DFT results

Compound & Space group & Method & Mean electronic relative permittivity & Long-wavelength refractive index (mean over directions) \\
\hline
Mg2ZrO4 & Pbam & PBEsol & 3.863 & 1.966 \\